Computed values

formula & space group & functional & result \\
\hline
MgCd2SSe2 & P3m1 & PET-OMat-S (machine-learned potential) & bulk modulus 63 GPa \\
GePtSn & No. 216 & PBEsol & elastic constant C44 14.66 GPa; Poisson's ratio (Hill average) 0.426; longitudinal speed of sound in a polycrystal 3.668 km/s; transverse speed of sound in a polycrystal 1.316 km/s; elastic Debye temperature 163.2 K \\